Simulation summary

Task: estimate the DFT (PBEsol) result for TiPt7Si5Ge3 (space group Pm, monoclinic) (ε_[100] = +1.5%, uniaxial).
Answer: unit cell dimension a 6.139 Å, b 3.614 Å, length of lattice vector c 11.17 Å, theoretical density 11.87 g/cm³, average nearest-neighbor distance 2.461 Å and minimum distance from Pt to its nearest neighbors 2.384 Å